Calculations on monoclinic TlLiRbCl$_3$ (P2$_1$/m) with r²SCAN+rVV10 yield a mean atoms-in-molecules (AIM) basin volume for Rb of 27.4 Å3, a mean atoms-in-molecules (AIM) basin volume for Li of 3.6 Å3, a mean atoms-in-molecules (AIM) basin volume for Tl of 32.9 Å3 and a mean atoms-in-molecules (AIM) basin volume for Cl of 35.1 Å3.
Calculations on orthorhombic MgSrBaSe$_3$ (Pnma) with r²SCAN+rVV10 yield a valence-band separation E$_{v1}$ − E$_{v2}$ of 0.01 eV.
Calculations on orthorhombic TaGaZn$_2$N$_4$ (Pmn2$_1$) with r²SCAN shifted to the HSE06 gap yield a refractive index extrapolated to infinite wavelength of 2.38, an electronic dielectric constant of 5.64, a 589 nm refractive index of 2.45, an optical birefringence (λ → ∞) of 0.050, a Δn(589 nm) of 0.059 and an Abbe number V$_d$ of 25.
Calculations on monoclinic SnIn$_2$Sr$_2$ (C2/m) with r2SCAN meta-GGA yield a DOS at E$_F$ with SOC of 0.28 per eV per atom.